First-principles data

An F atom (in C2H5F4W; bonded to W) of the adsorbed product of the step O-WF5* + BEt3 → O-WEtF4* + BEt2F (earlier: WF6 binds at O-H and loses F as HF) on α-cristobalite SiO2(101) with 4.9 single silanols per nm² (coverage 0.61 per nm²) was studied in r2SCAN on r2SCAN+rVV10 geometries (remark: the product may have lower forms), where its F Bader charge (ground state) equals -0.59 e.
Within rev-vdW-DF2, Al(C₂H₅)₂(CH₃) surface species on an Al₃Ti(110) slab with aluminum termination (remark: some starts fell apart, so it may be short-lived) is found to have a shortest adsorbate-surface Al-Al bond length of 2.62 angstrom, a shortest adsorbate-to-substrate Al–Ti bond distance of 2.81 angstrom, a shortest adsorbate-to-substrate C–Al bond distance of 2.15 angstrom, a maximum Al-C bond length within the adsorbate of 2.41 angstrom and an adsorbate C–C bond length of 1.53 angstrom.
Within LAK on r2SCAN geometries, a Zn atom (bonded to 4 O; 3.72 Å from the defect) at interstitial H (charge -1; as H on metal; nearest metals Zn at 1.7 Å, Zn at 1.7 Å, Zn at 2.6 Å, Zn at 2.8 Å and Zn at 3.3 Å) in glassy InGaZnO₄ (remark: such values missed their lab check; a learned potential made the glass; usually not the lowest form at this charge; includes a lasting rearrangement of the glass) is found to have a ⁶⁷Zn quadrupole coupling C_Q (eQV_zz/h) of 34.0 MHz.
Within ωB97M-V//PBE0-D3(BJ), the gas-phase reaction Pt(acac)2 → Pt(acac)(CH3) + CH3C(O)CHCO (acac: acetylacetonate) (remark: not checked against measurements) is found to have a molar enthalpy of reaction at 298 K of 303.6 kJ/mol.
an SnS-type monolayer of SnS (at +1% biaxial strain, relaxed from a polar start) was studied in LDA (remark: not checked against measurements), where its 2D stress in the armchair direction (tensile positive) equals 0.44 N/m and its zigzag component of the 2D stress (tension taken as positive) equals 0.59 N/m.
Within ωB97X-D3(BJ), gaseous SnMe3⁺ (singlet, cation of: trimethyltin) is found to have a distance from the tin centre to a ligand carbon atom of 2.096 angstrom and an angle subtended at Sn by two C atoms of 120 deg.
The etch step (*N)2(*NH)SiF + NH3(g) → (*N)2SiF(NH2)···*NH2 (NH3 adding across the Si-N back bond (to *NH)) on β-phase Si₃N₄ (0001) surface functionalized with NH₂ at 6.0 groups/nm² and NH at 6.0 groups/nm² (in-plane cell area of 1.50 nm²) was studied in rev-vdW-DF2//r2SCAN+rVV10 (remark: not checked against measurements), where its energy of adsorption before reaction (negative = favourable) equals -0.31 eV and its relative energy of the product (separated reactants = 0) equals 1.30 eV.
the gas-phase reaction HMe-amd → CH3NC(CH3)NCH2 + H2 (HMe-amd: N,N'-dimethylacetamidine) was studied in transition-state theory on r2SCAN-D4//PBE0-D3(BJ) with Lindemann falloff (remark: the same calculation in ωB97M-V missed its lab check on main-group rates), where its log10(k/s⁻¹) at 300 °C and 100 Pa N₂ equals -14.3.
A Zn atom (bonded to 4 O at 1.96 to 2.08 Å) in amorphous In-Ga-Zn oxide (In:Ga:Zn = 1:1:2) (defect-free, quenched sample 1) was studied in HSE06 on r2SCAN geometries (remark: such values missed their lab check; a learned potential made the glass), where its ⁶⁷Zn quadrupole coupling C_Q (eQV_zz/h) equals -14.0 MHz.
An O atom (bonded to 3 In and 1 Ga; 3.91 Å from the defect) at interstitial H (charge +1; as a hydroxyl; nearest metals In at 2.3 Å, Ga at 2.6 Å, In at 2.6 Å, In at 2.7 Å and Ga at 2.9 Å) in amorphous In-Ga-Zn oxide (In:Ga:Zn = 2:2:1) was studied in r²SCAN (remark: not checked against measurements; a learned potential made the glass; without the cell's charged background, about 0.2 eV higher per unit of positive charge; with the core hole its sign may differ), where its O 1s XPS binding energy shift (initial-state approximation) referenced to the mean of all O sites in the defect-free film equals 0.45 eV and its change in the atom's initial-state O 1s binding energy on introducing the defect equals 0.15 eV.
Within GGA-PBEsol, the 180° domain boundary on (21-30) in wurtzite ZnO (stepped IDB* (a kink each 2½ cells), propagating through movement of those kinks, under -3% c-plane biaxial strain) (remark: not checked against measurements) is found to have an areal energy density of the domain wall of 220 mJ/m², an areal energy barrier for rigid domain-wall motion by one step of 128.0 mJ/m² and a polarization change across the domain wall of 197.4 μC cm⁻².
A surface Rh atom (bonded to 9 Rh, and to O of the adsorbate; 0.1 Å above the adsorbate-free surface's top heavy atom) beside intact adsorbed acetic acid on pristine rhodium (111) substrate (adsorbate coverage of 1.01 per nm²) was studied in r2SCAN ΔSCF on r2SCAN+rVV10 geometries, where its binding energy Eb of the rhodium 3d5/2 level with respect to the Fermi energy after calibration to one experimental line equals 307.10 eV, its Rh 3d5/2 CLS relative to the substrate component equals -0.12 eV, its Rh 3d5/2 initial-state shift vs. the substrate line equals -0.21 eV and its core-hole screening contribution to the Rh 3d5/2 BE shift relative to the substrate signal equals 0.09 eV.